Simulation summary

## Zn2CuPt2Ti2Mg (space group P-4m2, No. 115)
r2SCAN+SOC results
density of states within about 0.4 eV of the Fermi level: 0.503 states/eV per atom

## CuAsSe (space group Pnma), neutral Cu vacancy, 24-atom cell
vdW-DF-C09 results
density of states within about 0.4 eV of the Fermi level: 0.233 states/eV per atom

## Au9Cu8Ag intermetallic (space group C2/m, No. 12), dopants close together
r²SCAN results
density of states within about 0.4 eV of the Fermi level: 0.297 states/eV per atom
interaction energy of the pair (negative for attraction): 0.147 eV

## calcium vanadium oxide Ca6VO8 (space group I4/mmm, No. 139)
WC results
remark: doubtful: the average over energy may be far from the value at the Fermi level itself, and can even change the other way
density of states within about 0.4 eV of the Fermi level: 0.269 states/eV per atom